According to optB88-vdW//rev-vdW-DF2, dissociation of adsorbed SiI$_{4}$ into SiI$_{3}$* and I* on Si-terminated C54 TiSi$_{2}$(111) (remark: the same calculation in rev-vdW-DF2 missed its lab check; the saddle is mainly another motion than the bond's breaking) has an activation energy from the adsorbed reactant of 0.09 eV and an E$_{a}$,app (from the gas-phase reactant) of -0.79 eV.
At the r2SCAN + SOC + Boltzmann transport with a constant mean free path level, Ba (space group Cmcm) (r2SCAN-optimized geometry with lattice parameters a < c < b) (remark: the same calculation in r2SCAN missed its lab check; the structure isn't fully relaxed; the lattice has imaginary phonons at 295 K in one or more functionals) shows an effective carrier density derived from the magnitude of the averaged Hall coefficient at 295 K of 0.522 ×10²² cm⁻³ and a carrier Hall mobility normalised to a mean free path of 1 nm at 295 K of 3.56 cm² V⁻¹ s⁻¹.